formula & system & method & remark & segregation energy from the same sort of site in bulk NiAl (negative if bound) (most stable site) [eV] \\
\hline
CsCl-type NiAl Σ3 (112)[1-10] symmetric tilt boundary with Ta replacing Al & 1.24 solute atoms/nm² & DFT (PBEsol) & not checked against measurements & -0.06 \\